Calculated properties

- In(HF2)F2 (C2/c): r2SCAN+rVV10 formation energy -2.38 eV per atom